{"compound": "θ-aluminum(III) oxide", "system": "C–vacancy defect pair (C_{O}–V_{O}), in the lowest-lying minimum on its diffusion path", "method": "HSE06", "remark": "depends on the cell's size; not checked against measurements", "Ω_rel at q = 0 [Å3]": 3.0}
{"compound": "adsorbate-free Ru(0001)", "system": "band of the umbrella of CH3 bonded to O (one mode per cell) at the reacting site before the step OMe* → H2C=O* + H* (earlier: OMe is adsorbed alone), supercell cross-section 1.0 nm²", "method": "r²SCAN+rVV10", "remark": "such values missed their lab check in r2SCAN+rVV10", "band position (harmonic approximation) [cm⁻¹]": 1441, "harmonic frequency with H replaced by D [cm⁻¹]": 1085}